tetragonal As2 Co2 Zr1 (100) (space group P4/nmm, No. 129), 7.9 Å thin film by MS0 (remark: doubtful) -> work function 4.32 eV